DFT results

Crystal & Symmetry & Case & Functional & Remark & Result & experiment \\
\hline
Cu3TaTe4 & P-42m & - & r²SCANh & - & atomic volume 27.5 A^3/atom & - \\
(100)-oriented CaSm2Se4 surface & I-42d & - & DFT-r2SCAN & - & specific surface energy 0.67 J/m^2 & - \\
Y2IrO6 & P2_1/c & - & DFT-r2SCAN & - & bulk modulus K 68 GPa & - \\
lead zirconium oxide & P2_1/c & element: Zr & harmonic phonons in HSE06+D3 (as a correction to r²SCAN+rVV10's) & relaxed again to an a axis 7% shorter than its try's & HSE06 rms displacement of Zr along one axis at 0 K 0.0324 angstrom; HSE06 rms displacement of Zr along one axis at 298 K 0.069 angstrom & - \\
Sn2B3N3F4 & P1 & - & DFT-HSE06 & - & net magnetization 0.00 Bohr magnetons per atom & - \\
KLuYSbO6 & C2 & - & DFT-r2SCAN & - & net magnetization 0.00 Bohr magnetons per atom & - \\
Y2CuSi3 & P-6m2 & spin-orbit: if heavy & r²SCAN with the coupling to phonons & - & Sommerfeld coefficient γ (r2SCAN, SOC-corrected where applicable) 8.20 mJ/(mol K²) & - \\
Sc2ZnGa3Al9Si & Pmmm & - & DFT-r2SCAN & - & shear elastic modulus 42 GPa; E 110 GPa & - \\
Cs2HgSiTe4 & C2 & - & DD-r²SCANH with spin-orbit coupling & - & bandgap difference (lowest direct − fundamental, DD-r2SCANH) 0.27 eV & - \\
(312)-oriented LiSc2Zn4Al surface & P4/mmm & - & DFT-PBEsol & - & specific surface energy 1.40 J/m^2 & - \\
ZnBeO2 & P41212 & - & DFT-r2SCAN & - & E_f -2.25 eV atom⁻¹ & - \\
Mg6Ga2N & P4/mmm & - & DFT-r2SCAN & - & crystallographic density Dx 3.18 g cm⁻³; energy relative to the most stable decomposition products 48 meV/atom; cohesive energy 2.62 eV atom⁻¹; density of states at the Fermi level 0.28 per eV per atom & - \\
AgGa2Si2AsP4 & C2 & temperature: 300, grain: 50 & DFT-HSE06 & - & largest eigenvalue of the κl tensor at 300 K (HSE06 + BTE) 13.70 W/mK; orientation-averaged phonon thermal conductivity at 300 K excluding phonon-isotope scattering (BTE with the HSE06 hybrid functional) 12.90 W/mK; four-phonon scattering rate normalized to the total rate for heat-carrying phonons at 300 K (BTE at the HSE06 level) 5.8 %; phonon mean-free-path at a normalised accumulated thermal conductivity of 0.5 at 300 K (Peierls–Boltzmann equation, HSE06) 398.0 nm; BTE-calculated a-axis lattice thermal conductivity κL at T = 300 K at the HSE06 level 13.24 W/mK; lattice thermal conductivity along the b axis at 300 K from the Boltzmann transport equation with HSE06 12.08 W/mK & - \\
nickel digermanide & Fm-3m & - & G₀W₀@r²SCAN & - & G0W0 electron lifetime at 2 eV 9.6 fs; electron inelastic mean free path λ at 2 eV in the G0W0 approximation 8.4 nm; electron inelastic mean free path λ at 5 eV in the G0W0 approximation 3.8 nm; G0W0 quasiparticle lifetime of holes 2 eV below the Fermi level 9.8 fs; hole λ_inel (2 eV, G₀W₀) 3.7 nm & - \\
BaNb2O6 & Pbam & - & r²SCAN+rVV10 & - & crystallographic density Dx 5.63 g cm⁻³; energy relative to the most stable decomposition products -51 meV/atom; cohesive energy 6.80 eV atom⁻¹ & BaNb2O6 (phase not stated): density 5.44 g/cm³ \\
NaLi2Al3(N3)3N3 & Pmn21 & - & r²SCAN+rVV10 & - & net magnetization 0.00 Bohr magnetons per atom & - \\